{"formula": "CaLa3Rh", "sg": "Pm-3m", "xc": "r2SCAN meta-GGA", "N(EF) [per eV per atom]": 1.43}
{"formula": "C24H20BRb", "sg": "I-42m", "xc": "r2SCAN+rVV10", "m*_DOS (electrons) [m0]": 3.7, "effective density of states in the conduction band at 300 K [cm^-3]": 1.8e+20, "E_CB2 − E_CB1 [eV]": 0.09, "effective mass of a hole (m*h) [m0]": 15, "hole density-of-states effective mass [m0]": 20, "effective density of states in the valence band at 300 K [cm^-3]": 2.3e+21}